Calculated properties

Within r2SCAN+rVV10 on rev-vdW-DF2 geometries, an ordered monolayer of the amine C18H39N (R-NH2 → RNH2*, R = octadecyl) on uncoated RuO₂(110) substrate (2.55 molecules/nm², 1 per cell) (remark: not checked against measurements; r2SCAN+rVV10's magnetism here may be an artefact) is found to have a φ (uncoated substrate) of 5.60 eV. Within optB88-vdW on rev-vdW-DF2 geometries, an ordered monolayer of the carboxylic acid C12H25NO2 (R-COOH → RCOO* + ½ H2, R = 11-aminoundecyl) on bare Rh(111) (5.36 molecules per nm², 1 per cell) (remark: not checked against measurements; noisy by about 0.05 eV) is found to have a φ (uncoated substrate) of 5.47 eV. Within optB88-vdW on rev-vdW-DF2 geometries, an ordered monolayer of the sulfonic acid C4H10O3S (R-SO3H → RSO3* + ½ H2, R = butyl) on bare Ta(110) (5.21 molecules per nm², 2 per cell) (remark: not checked against measurements; noisy by about 0.05 eV) is found to have a φ (uncoated substrate) of 4.99 eV. Within optB88-vdW on rev-vdW-DF2 geometries, an ordered monolayer of the alcohol C10H5F17O (R-OH → RO* + ½ H2, R = 1H,1H,2H,2H-perfluorodecyl) on bare Pt(111) (2.5 molecules per nm², 1 per cell) (remark: not checked against measurements; noisy by about 0.05 eV) is found to have a φ (uncoated substrate) of 6.00 eV. An ordered monolayer of the thiol C10H5F17S (R-SH → RS* + ½ H2, R = 1H,1H,2H,2H-perfluorodecyl) on adsorbate-free Cu(110) surface (3.19 molecules/nm², 2 per cell) was studied in optB88-vdW on rev-vdW-DF2 geometries (remark: not checked against measurements; noisy by about 0.05 eV), where its φ (uncoated substrate) equals 4.78 eV. Within BEEF-vdW on rev-vdW-DF2 geometries, an ordered monolayer of the thiol C10H5F17S (R-SH → RS* + ½ H2, R = 1H,1H,2H,2H-perfluorodecyl) on unpassivated θ-TaN(0001), Ta-terminated (2.69 molecules/nm², 1 per cell) (remark: not checked against measurements) is found to have a φ (uncoated substrate) of 5.25 eV. An ordered monolayer of the phosphonic acid C12H27O3P (R-PO(OH)2 → RPO3H* + ½ H2, R = dodecyl) on adsorbate-free Al(111) surface (4.84 molecules/nm², 1 per cell) was studied in BEEF-vdW on rev-vdW-DF2 geometries (remark: not checked against measurements), where its φ (uncoated substrate) equals 4.32 eV. Within BEEF-vdW on rev-vdW-DF2 geometries, an ordered monolayer of the thiol C6HF5S (R-SH → RS* + ½ H2, R = pentafluorophenyl) on adsorbate-free Ni(111) surface (2.75 molecules/nm², 1 per cell) (remark: not checked against measurements) is found to have a φ (uncoated substrate) of 5.27 eV. An ordered monolayer of the phosphonic acid C2H7O3P (R-PO(OH)2 → RPO3H* + ½ H2, R = ethyl) on adsorbate-free Ir(111) surface (5.24 molecules/nm², 1 per cell) was studied in r2SCAN+rVV10 on rev-vdW-DF2 geometries (remark: not checked against measurements), where its φ (uncoated substrate) equals 5.64 eV.